Calculated properties

Crystal; Case; Theory; Mean Bader charge on Al atoms [e]; Mean Bader charge on Sb atoms [e]; Mean Bader charge on N atoms [e]
wurtzite AlN doped with 33.3% Sb on the cation sites; zero external stress, random alloy modelled by one Al₃₂Sb₁₆N₄₈ SQS; r²SCAN+rVV10; 2.49; 1.49; -2.15